1. NaAg$_3$HfS$_4$ in Ima2: MS0 (remark: doubtful: it includes the strain energy of another functional's geometry) relative energy E$_{rel}$ (reference: P$\bar{4}$3m ordering) 84.58 meV atom⁻¹